{"formula": "TaW5", "sg": "Cmmm", "case": "-3.6% uniaxial strain along [001], other dimensions held", "xc": "EAM (force field)", "remark": "without LO-TO splitting", "highest optical phonon frequency at Γ [cm^-1]": 249}